Simulation summary

Q: What does r²SCAN+rVV10 give for rutile-type TiO2 ((110) film clamped to the lattice of SnO2, space group Ima2, the ideal rutile cell's axes a ≤ b) (remark: not checked against measurements; the cell is polar, so this may be a frozen ferroelectric's response; undoped rutile TiO2 comes out much too soft)?
A: The P_ionic from formal oxidation states is 51.5 μC/cm².